First-principles data

* OH-terminated amorphous SiO₂ (4.1 OH nm⁻²), band of the skeletal bend at Si bonded to C and three O (the lower in wavenumber of 2 such; 2 modes per cell) at the reacting site after the step O-H* + SiPh(OMe)3 → O-SiPh(OMe)2* + MeOH, 1.5 nm² cell: DFT-PBEsol (remark: not checked against measurements; one small patch, and a learned potential made the glass; the product may have lower forms; less sure, as it couples to atoms that were held; rough, from few k-points) IR intensity per cell summed over both in-plane directions 120 km/mol